{"formula": "Zn2STe", "sg": "P3m1", "xc": "PBEsol", "remark": "doubtful: the gap is so narrow that the bands may be inverted", "hole conductivity effective mass (directional harmonic mean) [m0]": 0.210}